When an O atom (bonded to 1 In and 2 Ga; 3.65 Å from the defect) at an O vacancy holding one H (charge +1; as H on metal; the missing O was bonded to 1 In, 2 Ga and 1 Zn; nearest metals Ga at 1.9 Å, Zn at 2.1 Å, In at 2.3 Å, Ga at 2.5 Å and Ga at 2.9 Å) in amorphous form of InGaZnO4 is calculated with DFT (r2SCAN) (remark: such values missed their lab check; a learned potential made the glass), the ¹⁷O quadrupole coupling C_Q (eQV_zz/h) is 4.94 MHz and the asymmetry parameter η of the electric field gradient tensor is 0.47.